Ti6RhGa (P-6m2)
functional: r2SCAN
E_form: -0.3 eV/atom